Computed values

At the DFT-LDA level, ordered Ge₀.₅Si₀.₅C (P-4m2, No. 115) (remark: without LO-TO splitting) shows an ω_max(Γ) of 799 cm-1.